PdAuAg2 (Pmm2, #25) / GGA-PBEsol / bulk modulus B 153 GPa